crystal, symmetry, case, functional, remark, result
"breaking of the Si-O bond in a cluster model of SiO₂, Si(OSiH₃)₃-OH, by HF with H₃O⁺ participation in the aqueous phase", -, "3 extra explicit H2O, [preassociated etchant] = 1 M, associative mechanism", r2SCAN-D4/SMD//B3LYP-D4, this method missed its lab check; the change with temperature is unreliable, log10 of the Eyring rate constant per bond (s⁻¹) at 80 °C and 1 M preassociated etchant 1.1
cubic CoAl, Pm3̄m, "freestanding 2.96-nm-thick (100)-oriented thin film, 21 atomic planes, both outermost planes Al, [010] transport at 300 K", RPBE on rescaled PBEsol geometries, not checked against measurements, ballistic Landauer conductance per unit width at μ − EF = -0.2 eV 16.7 G₀/nm; ballistic Landauer conductance per unit width at μ − EF = -0.1 eV 17.2 G₀/nm; ballistic Landauer conductance per unit width at μ − EF = +0.1 eV 23.4 G₀/nm; ballistic Landauer conductance per unit width at μ − EF = +0.2 eV 31.7 G₀/nm